Computed values

| Crystal | System | Method | Remark | Arrhenius activation energy of molecular desorption (250 °C) [eV] | Log10 of the rate constant of molecular desorption in s⁻¹ (150 °C) | Log10 of the rate constant of molecular desorption in s⁻¹ (250 °C) | Log10 of the rate constant of molecular desorption in s⁻¹ (350 °C) |
|---|---|---|---|---|---|---|---|
| a-SiO2 slab with 4.1 surface OH per nm² | bis(ethylcyclopentadienyl)ruthenium adsorbed on a full inhibitor layer of acetylacetone (enol) (bound by Hacac → C5H7O2* + H*; 0.7 per nm²), in-plane cell area 1.45 nm² | transition-state theory on optB88-vdW//r²SCAN+rVV10 | not checked against measurements; one patch of a glass that a learned potential made; the slab has a lower form; with estimated vibrations | 1.24 | 3.5 | 6.3 | 8.2 |